When chemisorbed N on stepped Ir(211) (nitrogen overlayer of 9.6 atoms/nm² (7 per cell), most loosely bound atom at its most stable binding site, others left adsorbed) is calculated with rev-vdW-DF2 (remark: metastable, as a structure with two adatoms bonded lies lower), the height of N above the clean surface's top atoms is 0.23 Å, the distance from N to the nearest Ir is 1.96 Å, the distance from N to the nearest other N of the layer is 2.75 Å and the Bader charge of N is -0.62 e.

When the transition state for diffusion of N into the Rh(100) surface (the most weakly bound atom of an adsorbed layer of 10.4 N atoms/nm² (6 per cell), with the others left on the surface, between its most stable site on the surface and that up to 2.15 Å deep) is calculated with rev-vdW-DF2, the height of N above the clean surface's top atoms is 0.38 Å, the distance from N to the nearest Rh is 1.84 Å, the distance from N to the nearest other N of the layer is 2.79 Å and the Bader charge of N is -0.73 e.

We ran rev-vdW-DF2 on interstitial N in the subsurface of Ni/Si-terminated NiSi(010) (axes b < a < c, N adlayer of 10.4 atoms/nm² (6 per cell), minimum-energy site at depth 2.15–4.3 Å for the most weakly bound atom, with the rest left on the surface) and found that its height of N above the clean surface's top atoms is -3.13 Å, its distance from N to the nearest Si is 1.75 Å, its distance from N to the nearest Ni is 1.89 Å, its distance from N to the nearest other N of the layer is 3.89 Å and its Bader charge of N is -1.78 e.

We ran rev-vdW-DF2 on the N penetration TS at NiAl(100) (Al-terminated) (most weakly held atom of an adsorbed N layer, 10.6 atoms per nm² (7 per cell), remainder left on the surface, between the shallow (≤ 2.15 Å) and deeper (2.15–4.3 Å) minima, both lowest-energy sites) and found that its height of N above the clean surface's top atoms is -0.01 Å, its distance from N to the nearest N is 1.51 Å, its distance from N to the nearest Al is 1.82 Å, its distance from N to the nearest Ni is 1.84 Å, its distance from N to the nearest other N of the layer is 1.51 Å and its Bader charge of N is -1.22 e.